At the GFN1-xTB (tight binding) level, B6N5P [P-6m2] shows a cell volume per atom of 10 A^3/atom.

At the GFN1-xTB (tight binding) level, SnGeSi4 [P3m1] (+0.75% uniaxial strain along [1-100]) (remark: without LO-TO splitting) shows a top zone-centre optical mode of 423 cm-1.